DFT results

SnGe (C2/m), -2.4% biaxial strain in the (010) plane by r2SCAN (remark: doubtful) => mean Fermi speed 9.587 10⁵ m/s
Fe3Ir (P4/mmm), (001) biaxial strain, ε∥ = +3.6%, ε⊥ = 0 by WC (remark: doubtful) => mean Fermi speed 3.274 10⁵ m/s
CsCl-type IrAl by r2SCAN+rVV10 (remark: doubtful) => mean Fermi speed 4.690 10⁵ m/s
NiZn3 (I4/mmm), lattice fixed to that of NiAu3 by revTPSS => mean Fermi speed 7.542 10⁵ m/s, largest atomic spin magnetic moment 0.000 μ_B
MnPtNi2 (P4/mmm) by PBEsol (remark: doubtful) => mean Fermi speed 2.544 10⁵ m/s
RbPrSe2 (R-3m), external pressure of 1 GPa by mBEEF => mean Fermi speed 0.573 10⁵ m/s, near-EF spin polarization 100 %, largest atomic spin magnetic moment 1.952 μ_B
Np (P4/nmm), (001) biaxial strain, ε∥ = +3%, ε⊥ = 0 by PBEsol (remark: doubtful) => mean Fermi speed 1.831 10⁵ m/s
CoAg2Cu (P4/mmm) by PBEsol (remark: doubtful) => mean Fermi speed 3.016 10⁵ m/s, near-EF spin polarization -69.55 %
MgSc2Rh (P4/mmm) by HSEsol (remark: doubtful) => mean Fermi speed 6.557 10⁵ m/s
L10 TiRh, -1.5% axial strain in the [001] direction by LDA => mean Fermi speed 3.528 10⁵ m/s, strain-induced change in total energy 1.441 meV atom⁻¹, σ_uniaxial (tensile > 0) -2.164 GPa
PtCu3 (Pm-3m), -3% uniaxial strain along [110] by r2SCAN+SOC (remark: doubtful) => mean Fermi speed 5.276 10⁵ m/s
AgAuNiSn (P3m1), external pressure of 10 GPa by WC (remark: doubtful) => mean Fermi speed 5.997 10⁵ m/s
GdGa2Sb (P4/mmm) by r2SCAN (remark: doubtful) => mean Fermi speed 6.932 10⁵ m/s
TaRu2In (Fm-3m) by PBEsol => mean Fermi speed 2.765 10⁵ m/s
TiN (P63/mmc), external pressure of 1.5 GPa by HSE06 (remark: doubtful) => mean Fermi speed 7.180 10⁵ m/s
SeTe (C2/m) by r2SCAN-L (remark: doubtful) => mean Fermi speed 6.630 10⁵ m/s